monoclinic Zn3CdSSe3 (Cm, #8) | PET-OMat-S (machine-learned potential) | lowest zone-centre optic mode frequency (negative when imaginary) 43.51 cm⁻¹
tetragonal AuRu2Ti3 (P4/mmm, #123) | DFT (PBEsol) | lowest zone-centre optic mode frequency (negative when imaginary) 65.15 cm⁻¹
CuAlBr4 (I-4) | PET-MAD-S 1.6 (machine-learned potential) | lowest zone-centre optic mode frequency (negative when imaginary) 49.80 cm⁻¹
tetragonal SnAlMg4 (P4/mmm, #123) | DFT (PBEsol) | lowest zone-centre optic mode frequency (negative when imaginary) 96.10 cm⁻¹ | phonon-limited basal-plane resistivity at 300 K 14.16 μΩ-cm | c-axis electron-phonon resistivity at 300 K 16.99 μΩ-cm | dimensionless electron–phonon coupling λel-ph 0.288 | electron mean free path λ (300 K) 13.73 nm
trigonal TiHf4S6Se4 (P3m1, #156), under uniaxial strain of +0.5% in the [1-100] direction | rVV10 | lowest zone-centre optic mode frequency (negative when imaginary) -38.35 cm⁻¹
tetragonal AlPb2Ir3 (P4/mmm, #123), cell parameters taken from Ir3Ga2Al | HSE06 hybrid DFT | lowest zone-centre optic mode frequency (negative when imaginary) 88.82 cm⁻¹
orthorhombic AuYSSe (Cmm2, #35) | BEEF-vdW | lowest zone-centre optic mode frequency (negative when imaginary) -28.58 cm⁻¹
tetragonal europium dicarbide (I4/mmm, #139), +3% isotropic strain within the (001) plane | HSE12 | lowest zone-centre optic mode frequency (negative when imaginary) 140.3 cm⁻¹
TiVC2 (R-3m) | MACE-MPA-0 (machine-learned potential) | lowest zone-centre optic mode frequency (negative when imaginary) 201.0 cm⁻¹
tetragonal Si7C (P-4m2, #115), -0.8% isotropic strain within the (110) plane | DFT (PBEsol) | lowest zone-centre optic mode frequency (negative when imaginary) 98.57 cm⁻¹ | direction-averaged lattice contribution to the thermal conductivity at 300 K 33.43 W/m-K | κL (⊥ c, 300 K) 36.67 W/m-K | lattice thermal conductivity in the c direction at 300 K 26.94 W/m-K | isotopically pure lattice thermal conductivity κ_pure at 300 K, averaged over x, y and z 34.28 W/m-K
rhombohedral AgK2Cs3Sb2 (R-3m, #166), -3% isotropic strain within the (0001) plane | DFT (PBEsol) | lowest zone-centre optic mode frequency (negative when imaginary) 40.32 cm⁻¹
YCoAl2 (Cmcm), +1% uniaxial strain along [100] | r2SCAN meta-GGA | lowest zone-centre optic mode frequency (negative when imaginary) 113.2 cm⁻¹